First-principles data

| Compound | Case | Theory | Remark | Core-level Pt 4f7/2 binding-energy shift (relative to Pt bonded to 8 C in gaseous Pt(MeCp)Me3, after adding the adsorbate-free surface's work function) [eV] |
|---|---|---|---|---|
| Ru(0001), with a quarter layer of O in hcp hollows (2×2) | Pt atom (bonded to 5 C, and to O of the surface) of intact adsorbed Pt(MeCp)Me3, coverage 0.99 per nm² | PBEsol ΔSCF on r2SCAN+rVV10 geometries | not checked against measurements; partly dissociated, with a bond stretched by over 18%; less sure for a transition metal in a compound | -0.63 |